compound	space group	system	theory	remark	result
cubic Mo3Si	Pm-3n, No. 223	vacancy-mediated migration of Sb, substitutional on the Mo site, paired with V_Mo	PBEsol on r²SCAN geometries	not checked against measurements; an upper bound; activation energies built on it missed their lab check	migration barrier in all three dimensions 3.05 eV; highest transition-state energy among the impurity hops, referenced to the ground-state impurity–vacancy complex 2.81 eV
pristine Ni(111) surface	-	etch step Cl2(g) → 2 Cl (each on 3 Ni) (Cl2 breaking its Cl-Cl bond), periodic surface cell, 0.83 nm² in area	RPBE//r²SCAN+rVV10	not checked against measurements	reaction energy from the separated reactants to the product -3.42 eV